ordered Sc0.25Al0.75N (Pm) by SCAN+rVV10 => calculated Eg 4.1 eV